* MgAl2B6 (10-10) surface in P6/mmm, 9.1 Å film: HSE06 computed VBM–CBM gap 0.00 eV
* V5Au (100) surface in Cmmm, 4.4 Å film: PBEsol computed VBM–CBM gap 0.00 eV
* Ca3IrAl3Si2, (10-10) film, about 12 Å thick (on the ordered crystal's own axes): HSEsol+SOC computed VBM–CBM gap 0.00 eV
* La5PtZn4 (110) surface in P4/mmm, 5.2 Å film: HSE06 computed VBM–CBM gap 0.00 eV
* ScZrSnC in P63mc, (11-20) surface, 5.0 Å film: GAM computed VBM–CBM gap 0.00 eV
* Na2PtTe2 (100) surface in Cmc21, 7.8 Å film: r2SCAN computed VBM–CBM gap 1.21 eV
* Ag4TeSe2S3 in C2/m: HSE06 computed VBM–CBM gap 0.00 eV
* CaCoNiSi2 in I-4m2, (100) surface, 5.8 Å film: HSE06 computed VBM–CBM gap 0.00 eV
* Cd4ZnSSe4 (11-20) surface in R3m, 4.2 Å film: HISS computed VBM–CBM gap 3.26 eV
* CsRb2Au3As2 in C2/m: r2SCAN computed VBM–CBM gap 1.42 eV
* Ti2CoGa3 in P63/mmc: HSE06 computed VBM–CBM gap 0.00 eV
* NiSbTe in P213: r2SCAN computed VBM–CBM gap 0.00 eV
* Ru4Ni3, (100) film, about 8 Å thick ({221} on the underlying cubic axes), with Fe for the outermost Ru: HISS computed VBM–CBM gap 0.00 eV
* gamma′-trinickel aluminide in Pm-3m: optB88-vdW computed VBM–CBM gap 0.00 eV [observed: band gap 0 eV (Cu3Au type, a metal, no gap)]
* LaO3 (001) surface in Cmcm, 8.3 Å film: HSE06 computed VBM–CBM gap 2.04 eV
* Fe4Al3 (101) surface in I4/mmm, 8.7 Å film: r2SCAN computed VBM–CBM gap 0.00 eV
* Ga6Al2PNAs6 in Amm2: r2SCAN computed VBM–CBM gap 0.00 eV
* Y5InTe4, (001) film, about 9 Å thick (on the ordered crystal's own axes): LDA computed VBM–CBM gap 0.00 eV
* Ta3Nb4Rh, (110) film, about 9 Å thick: HISS computed VBM–CBM gap 0.00 eV
* SrMgAu5 in I-4m2, (100) surface, 10.7 Å film: HSE12 computed VBM–CBM gap 0.00 eV
* Mg2Y3Au3Zn in Amm2, (010) surface, 13.0 Å film: HSE06 computed VBM–CBM gap 0.00 eV
* AgZn2AlS4 in I-42m: CAM-B3LYP computed VBM–CBM gap 5.81 eV
* Sr2NiF6 in P-3m1: DD-PBE0 computed VBM–CBM gap 9.76 eV
* TiNi4Al5 (110) surface in P4/mmm, 6.0 Å film: HSE06 computed VBM–CBM gap 0.00 eV
* Ta3Zn2N in P4132: HSE06 computed VBM–CBM gap 0.00 eV
* La2Rh2Pd in P4/mbm, (100) surface, 11.0 Å film: r2SCAN computed VBM–CBM gap 0.00 eV
* Au5In2Sb2 in P-3m1: HISS computed VBM–CBM gap 0.00 eV
* MgZn3SeTe3 in Cm: HISS computed VBM–CBM gap 2.24 eV
* Ti2AsPSe8 in C2/m: HSE06+D3(BJ) computed VBM–CBM gap 0.00 eV
* Ba2Sr2P2O in I4/mmm: HSE06 computed VBM–CBM gap 1.29 eV
* Po2As2Se in C2/m: HSE06+D3(BJ) computed VBM–CBM gap 0.27 eV
* aluminum orthoniobate (AlNbO4) in P21212, (010) face, 7.4 Å film: HSE06 computed VBM–CBM gap 3.92 eV